Crystal & Case & Method & Remark & Segregation energy relative to the equivalent site in bulk TiSi2 (negative if bound), most stable site [eV] \\
\hline
substitutional Ru on Ti sites at the (011) twin boundary in C54 TiSi2 & 0.88 solute atoms per nm², with a the shortest axis and c the longest & RPBE & not checked against measurements; the solute's site lies off the boundary plane & 0.09 \\